When Ge2 Mo1 Si2 Ti1 (Amm2) is calculated with PBEsol+DMFT, the largest lasting moment of a d shell in the paramagnet is 0.141 μB, the largest instantaneous moment of a d shell is 1.732 μB and the mass enhancement of the quasiparticles is 1.101. When Cd3Sn3S2Se4 (P-3m1) is calculated with PET-OMAD-S (machine-learned potential), the shear modulus (Hill average) is 19.52 GPa, the Young's modulus (Hill average) is 52.80 GPa, the elastic constant C11 is 82.47 GPa, the elastic constant C12 is 40.08 GPa, the elastic constant C13 is 53.01 GPa and the elastic constant C33 is 82.68 GPa. We ran BEEF-vdW on La2 N3 O1 Y2 (Pm) and found that its volume is 16 Å³/atom. When Cd7S4Se3 (Imm2) is calculated with Stillinger-Weber (force field), the volume is 26 Å³/atom. When HfPdAgSi2 (I-4m2) is calculated with PET-OMat-S (machine-learned potential) (remark: without LO-TO splitting), the top optical phonon is 523 cm-1. We ran PET-MAD-S 1.6 (machine-learned potential) on Ag3 Br1 Cl3 Na1 (P4/mmm) and found that its energy of formation is -1.0 eV/atom. When TiV5 (P-3m1) is calculated with AM05, the volume is 13 Å³/atom. We ran GGA-PBEsol on Al4 Ba1 O8 Sr1 (P-31m) and found that its lowest optical phonon at the zone centre (negative if imaginary) is 81.45 cm⁻¹, its mean electronic relative permittivity is 3.155, its mean lattice thermal conductivity at 300 K is 3.976 W/(m K), its lattice thermal conductivity across the c axis at 300 K is 4.411 W/(m K), its lattice thermal conductivity along the c axis at 300 K is 3.106 W/(m K) and its mean lattice thermal conductivity at 300 K with a single isotope of each element is 3.988 W/(m K). When F6 In1 Ta1 (Fm-3m) is calculated with r2SCAN0, the calculated smallest direct gap is 5.694 eV. When Ag1 Al2 Au1 La8 (I4/mmm) is calculated with r²SCAN, the lattice constant a is 5.513 Å, the lattice constant c is 23.73 Å, the density is 6.771 g/cm³, the mean distance to the nearest neighbour is 3.250 Å, the shortest distance from Ag to its first shell of neighbours is 3.270 Å and the longest distance from Ag to its first shell of neighbours is 3.270 Å. We ran mBEEF on Ba1 H1 Li1 O1 (P4/nmm) and found that its energy of formation is -1.7 eV/atom. We ran PET-OMAD-S (machine-learned potential) on Cd1 Mg5 S5 Se1 (P3m1) and found that its elastic constant C44 is 13.03 GPa, its Poisson's ratio (Hill average) is 0.370, its longitudinal speed of sound in a polycrystal is 5.198 km/s, its transverse speed of sound in a polycrystal is 2.358 km/s and its elastic Debye temperature is 276.5 K.